First-principles data

At the transition-state theory on ωB97M-V//r2SCAN+rVV10 level, the reaction O-H* + Ru(cymene)(chd) → O-Ru(chd)(cymene·H)* (Ru(cymene)(chd) = (1,3-cyclohexadiene)(p-cymene)ruthenium) on β-Si3N4(0001) with 6.0 OH/nm² and 6.0 NH/nm² (at a gas pressure of 10 Pa, in a 1.50 nm² simulation cell) (remark: r2SCAN+rVV10 missed its lab check on sticking probabilities; a lower path may exist; the saddle may be that of another motion; the slab has a lower form; with estimated vibrations) shows a lg(k/s⁻¹) for the reaction starting from the adsorbed state, 250 °C of -5.7.
At the DFT-HSE06 level, the monoclinic P21/c phase of Hf0.5Zr0.5O2 with 6.25 cat.% La, a compensating O-vacancy site fraction of 1.56% and an uncompensated one of 3.12% (zero pressure, one Hf15Zr15La2O61 SQS) (remark: not checked against measurements) shows a shortest lattice parameter of the pseudocubic cell of 5.148 Å, a bpc (apc ≤ bpc ≤ cpc) of 5.224 Å and a largest of the three pseudocubic cell lengths of 5.316 Å.
According to RPBE//r2SCAN+rVV10, the etch step (*Si)2(*SiCl)Si• + ClF3(g) → (*Si)2(*SiCl)SiF + ClF2(g) (the dangling bond taking F from ClF3) on Si(100)(2×1) with two Cl atoms per dimer (one on each Si) (periodic slab with a lateral area of 1.18 nm²) (remark: r2SCAN+rVV10 missed its lab check on barriers; a structure isn't fully relaxed; no saddle was found; other bonds change too; semilocal DFT tends to lower or remove radicals' barriers) has an effective activation energy Ea,eff (largest rise from any state to any subsequent state, desorption included) of 1.64 eV.
According to r2SCAN+rVV10, a single Mo adatom on Ta(110) with Ag in a quarter of its top layer (remark: the added element's arrangement is assumed) has a nearest-neighbour distance to Ta at the saddle point for the most facile hop of 2.38 Å, a height above the topmost atom of the clean surface at the saddle point of the lowest-barrier hop of 1.89 Å, a net atomic charge from Bader analysis at the saddle of the easiest hop of -0.09 e and a magnitude of the Hirshfeld atomic spin population N↑ − N↓ of the adatom at the easiest hop's saddle point of 2.52 μ_B.
According to harmonic transition-state theory on optB88-vdW//rev-vdW-DF2, the reaction AlCpCl* → AlCl* + (Cp)* on Al/Sc-terminated Al3Sc(111) (remark: the same calculation in rev-vdW-DF2 missed its lab check on barriers) has a log10 of the forward rate coefficient in s⁻¹ at 200 °C of 8.6, a log10 of the forward rate coefficient in s⁻¹ at 300 °C of 9.2, a log10 of the forward rate coefficient in s⁻¹ at 400 °C of 9.7 and a log10 of the reverse rate constant in s⁻¹ at 300 °C, per site at unit coverages of 4.6.
According to rev-vdW-DF2, a single Mo atom adsorbed on clean TiN(111) with Ti as the outermost layer (remark: the program warned about an electronic state) has a nearest-neighbour distance to Ti at the saddle point for the most facile hop of 2.40 Å, a height above the topmost atom of the clean surface at the saddle point of the lowest-barrier hop of 1.84 Å, a net atomic charge from Bader analysis at the saddle of the easiest hop of -0.79 e and a magnitude of the Hirshfeld atomic spin population N↑ − N↓ of the adatom at the easiest hop's saddle point of 0.26 μ_B.
According to collision-limit rate theory on PBE0-D3(BJ)//ωB97X-D3(BJ), the gas-phase reaction Al(CH3CH(CH3)O)(CH3)2 + B(OH)(OSiH3)2 → Al(OB(OSiH3)2)(CH3)2 + CH3CH(CH3)OH (second reactant: a molecular model of boron's hydroxyl; surface modeled: silica) (remark: not checked against measurements; no saddle was found, and the real rate may be far lower; the pair has a much lower bound form, so the molecule may stay on the site instead; the new group bends back onto the metal, which a surface may not allow) has a log10 rate constant (upper bound, cm3 molecule-1 s-1, 100 °C, high-P limit) of -9.6, a log10 rate constant (upper bound, cm3 molecule-1 s-1, 200 °C, high-P limit) of -9.5, a log10 rate constant (upper bound, cm3 molecule-1 s-1, 300 °C, high-P limit) of -9.5 and a log10 rate constant (upper bound, cm3 molecule-1 s-1, 400 °C, high-P limit) of -9.5.
According to PBE0-D3(BJ)//ωB97X-D3(BJ), the gas-phase dissociative ionization e⁻ + AlCl2(NiPr2) → AlCl2 + NiPr2⁺ (rearranged) + 2 e⁻ (remark: not checked against measurements) has a thermochemical threshold Eth(0 K) of 8.89 eV.
According to DFT-r2SCAN, a nearest-neighbor C(Si)–Mg(Si) pair in alpha-quartz SiO2 in P3_221 (charge -2, C1 symmetry, local vibrational mode: the 2nd highest of 4, mostly of atoms other than the defect's C, in a phonon gap) (remark: its lab check passed, but had no case like this) has a harmonic wavenumber of 979 cm⁻¹ and a harmonic frequency with ¹³C substituted for ¹²C at the defect C atom of 976 cm⁻¹.
At the optB88-vdW on rev-vdW-DF2 geometries level, an ordered monolayer of the thiol C11H24S (R-SH → RS* + ½ H2, R = undecyl) on bare Co(0001) (3.81 molecules per nm², 1 per cell) (remark: not checked against measurements; uncertain by about 0.2 μB) shows a change in spin moment of the ferromagnetic slab upon adsorption of -0.5 μB per molecule.
At the r2SCAN+rVV10 level, the reaction Si-O + H2O → Si-OH + H-O of one molecule with one Si-O bond in non-crystalline Zn2SiO4 (reaction at Si in 4-fold O coordination, cleaving a representative 1.62 Å bond to O that is linked to 1 Si and 2 Zn at 120° and 141° to the cleaved bond) (remark: a learned potential made the glass; other bonds change too) shows a zero-point contribution to the precursor-state energy (referenced to the gas-phase molecule and pristine glass) of 0.14 eV.
According to r2SCAN+rVV10, H2O adsorbed on a full inhibitor layer of 3-hexyne (bound by hexyne → C6H9* + ½ H2; 3.3 per nm²) on bare Mo(110) (1.54 nm² cell) (remark: this method missed its lab check on layers' densities and losses) has an adsorption energy for molecular (undissociated) adsorption, negative if favorable of -0.52 eV.